Formula; Symmetry; Case; Theory; Distance from Bi to its nearest atom (in the bulk, charge 0) [Å]; Löwdin charge of Bi (in the bulk, charge 0) [e]; Relaxation volume (in the bulk, charge 0) [Å³]
GaAs (gallium arsenide); F-43m; Bi_As at the As core of the 90° Shockley partial dislocation, Burgers vector 1/6⟨112⟩, line along ⟨110⟩, glide plane (111), core structure: glide set, with the double-period reconstruction, one defect per 16.0 Å of line; r2SCAN; 2.64; 0.20; 15.7